scission of surface-bound Mo(PF2)(PF3)3 into surface-bound Mo(PF3)3 and PF2 on Mo(110) by harmonic transition-state theory on r2SCAN+rVV10//rev-vdW-DF2 (remark: the same calculation in rev-vdW-DF2 missed its lab check on barriers) -> log10 of the forward rate constant in s⁻¹ at 200 °C 5.5, log10 of the forward rate constant in s⁻¹ at 300 °C 6.8, log10 of the forward rate constant in s⁻¹ at 400 °C 7.7, log10 kb (s⁻¹ per site, unit coverages) at 300 °C 1.8